Simulation summary

Task: estimate the r2SCAN result for BaCaMgWN4 [P-1].
Answer: heat of formation -1.15 eV/atom

Experiment gives ReO2 (Pbcn) a density of 11.4 g/cm³ (orthorhombic).
Task: estimate the LDA result for ReO2 [Pbcn].
Answer: D_calc 11.97 g cm⁻³, decomposition energy (negative if stable) -103 meV atom⁻¹ and total DOS at the Fermi energy 0.30 per eV per atom

Task: estimate the r2SCAN result for K5AlO4 [P21/c].
Answer: volume 18.7 Å3/atom

Q: What does r2SCAN give for the (103) face of α-ThSi2-type LaSi2?
A: The γ_surf is 0.84 J/m2.

Task: estimate the the Bethe-Salpeter equation (on r2SCAN's bands) result for KCdCl3 [Pnma] (gap: G0W0).
Answer: Bethe-Salpeter binding energy E_b of the first singlet exciton 0.760 eV, splitting between the lowest singlet and the lowest bright exciton 13 meV, energy difference ΔE between the first non-dark singlet state and the lowest singlet state 13 meV, total oscillator strength per unit volume of the lowest-energy bright exciton 0.95 per nm³, oscillator strength f of the lowest-energy bright exciton, maximized over light polarization 2.9 per nm³ and energy of the lowest singlet exciton relative to the lowest triplet 398.1 meV

Q: What does r2SCAN0 give for Rb4Re2O9 [P21]?
A: The heat of formation is -1.87 eV/atom.

Task: estimate the HSE06 result for Y2W3O12 [P-1].
Answer: calculated direct band gap 5.25 eV and calculated band gap including spin-orbit coupling 5.24 eV

Q: What does HSE06 give for CsSr2I5 [I4/mcm]?
A: The heat of formation is -1.84 eV/atom.

Task: estimate the r2SCAN+U result for NiTiSi2O7 [P1] (temperature: 300).
Answer: r2SCAN+U BTE 4ph share of heat-carrying phonon scattering at T = 300 K 13.0 % and phonon mean free path at 50% cumulative lattice thermal conductivity at 300 K (BTE, r2SCAN+U) 26.0 nm

Q: What does r2SCAN give for Ta6O5N2 [I4/mmm]?
A: The heat of formation is -1.95 eV/atom.

Task: estimate the r2SCANh result for BaTaNbO6 [P2/m].
Answer: optical dielectric constant 4.48, frequency of the softest optical mode at the Brillouin-zone center -61 cm⁻¹ and highest zone-centre phonon wavenumber with the longitudinal-optical (LO) correction 861 cm⁻¹

Q: What does vdW-DF-cx give for CaLaGa4 [P6/mmm]?
A: The D_calc is 5.56 g cm⁻³, the decomposition energy (negative if stable) is 23 meV atom⁻¹ and the total DOS at the Fermi energy is 0.48 per eV per atom.